Computed values

| formula | space group | case | theory | remark | result |
|---|---|---|---|---|---|
| HCl-covered AlN(10-10) (9.7 HCl/nm², initially bare) | - | removal of one surface atom as AlCl3(g), A = 0.93 nm² per surface cell | HSE06//r2SCAN+rVV10 | not checked against measurements; a rebuilt layer, which a real surface needn't reach; an upper bound | ΔE_removal at the most favorable site found, with any ligands drawn from the surface 0.33 eV |
| hydroxylated m-HfO2(001) slab with 7.6 bridge-bonded OH per nm² of surface | - | O atom (bonded to C) of intact adsorbed CO, 0.95 nm⁻² coverage | r2SCAN ΔSCF on r2SCAN+rVV10 geometries | not checked against measurements | O 1s BE shift, initial-state part (reference: O bonded to C in gas-phase CO) 0.63 eV |
| HfSiO4 | I41/amd | La on Hf's site next to P on Si's site, charge -2 | r2SCAN meta-GGA | - | atoms-in-molecules (AIM) charge of one hafnium atom 4.3 Å from the defect's center 2.68 e; atoms-in-molecules (AIM) charge of one oxygen atom 4.5 Å from the defect's center -1.49 e; mean Bader charge on 2 O atoms at 4.6 Å from the defect centre -1.48 e |
| InP(110) + 1.4 Cl/nm² (adsorbed on the bare surface) | - | A = 1.47 nm² per surface cell | rev-vdW-DF2//r2SCAN+rVV10 | a rebuilt layer, which a real surface needn't reach; r2SCAN+rVV10 missed its lab check on level shifts | vacuum level offset between the modified and unmodified surfaces (modified minus unmodified), referenced to the bulk-like region of the slab 0.58 eV |